Simulation summary

[SOGGA] Pb1 Se1 Te1 Zn1 (P3m1) (remark: doubtful: it includes the strain energy of another functional's geometry): formation energy = -0.21 eV atom⁻¹
[PET-OMAD-S (machine-learned potential)] Al1 C4 Ga2 Ge1 Ta8 (Imm2): formation energy = -0.57 eV atom⁻¹
[PBEsol] Cd1 Cs2 Te2 (Ibam): formation energy = -0.89 eV atom⁻¹
[r2SCAN-L] Al10 As5 P3 Sb2 (Pm) (remark: doubtful: it includes the strain energy of another functional's geometry): formation energy = -0.22 eV atom⁻¹
[HSE06] Ca1 Cl4 Mn1 (P2/m), 2D form, 1 layer (remark: doubtful: it includes the strain energy of another functional's geometry): formation energy = -2.05 eV atom⁻¹
[PBEsol] Ni3 Pt1 S4 (Fmmm): formation energy = -0.40 eV atom⁻¹
[LDA] KLi2As (Pmmn): formation energy = -0.68 eV atom⁻¹
[r2SCAN] TaAlSi (P3212): formation energy = -0.35 eV atom⁻¹